- orthorhombic As$_{3}$Ga$_{2}$In [Imm2, orthorhombic], (010) slab, 18.3-Å-thick slab: DFT-LDA mean distance to the nearest neighbour 2.456 Å, distance between the film's outermost nuclei 16.95 Å, shortest distance between two atoms 2.413 Å
- monoclinic ordered Hf$_{0.5}$Zr$_{0.5}$Se$_{2}$ [P2$_{1}$/m, monoclinic], ultrathin sheet, layer number N = 1: PBE+D3(BJ) hole mass (harmonic mean over directions) 0.172 m_e